DFT results

We ran r²SCAN on a Zn atom (bonded to 4 O at 1.94 to 2.00 Å) (the highest in coupling of 3 such) in Ga-Zn-O in the amorphous phase (Ga:Zn at. ratio 1:5) (quenched structure 7, no defects) (remark: such values missed their lab check; a learned potential made the glass) and found that its quadrupole coupling C_Q of ⁶⁷Zn is 10.0 MHz and its field-gradient asymmetry η is 0.46. We ran HSE06 on r2SCAN geometries on a Zn atom (bonded to 4 O; 3.80 Å from the defect) at an O vacancy holding two H (charge 0; as two H on metals; the missing O was bonded to 4 Zn; nearest metals Zn at 1.7 Å, Zn at 2.0 Å, Zn at 2.1 Å, Zn at 2.6 Å and In at 3.1 Å) in In-Zn-O in the amorphous phase (In:Zn at. ratio 1:5) (remark: such values missed their lab check; a learned potential made the glass) and found that its quadrupole coupling C_Q of ⁶⁷Zn is 32.9 MHz. When a Zn atom (bonded to 4 O; 3.40 Å from the defect) at an O vacancy (charge 0; the missing O was bonded to 2 Ga and 1 Zn; nearest metals Zn at 1.4 Å, Ga at 1.7 Å, Ga at 3.0 Å, Ga at 3.1 Å and Ga at 3.4 Å) in Ga-Zn-O in the amorphous phase (Ga:Zn at. ratio 1:1) is calculated with LAK on r2SCAN geometries (remark: such values missed their lab check; a learned potential made the glass), the quadrupole coupling C_Q of ⁶⁷Zn is -20.2 MHz. We ran HSE06 on r2SCAN geometries on a Zn atom (bonded to 4 O; 1.92 Å from the defect) at an O vacancy (charge +2; the missing O was bonded to 1 In and 3 Zn; nearest metals Zn at 1.9 Å, Zn at 2.3 Å, In at 2.3 Å, Zn at 2.6 Å and Zn at 2.9 Å) in In-Zn-O in the amorphous phase (In:Zn at. ratio 1:2) (remark: such values missed their lab check; a learned potential made the glass) and found that its quadrupole coupling C_Q of ⁶⁷Zn is 27.2 MHz. When a Zn atom (bonded to 4 O at 1.93 to 2.09 Å) (the higher in coupling of 2 such) in Ga-Zn-O in the amorphous phase (Ga:Zn at. ratio 1:2) (quenched structure 7, no defects) is calculated with HSE06 on r2SCAN geometries (remark: such values missed their lab check; a learned potential made the glass), the quadrupole coupling C_Q of ⁶⁷Zn is 16.6 MHz.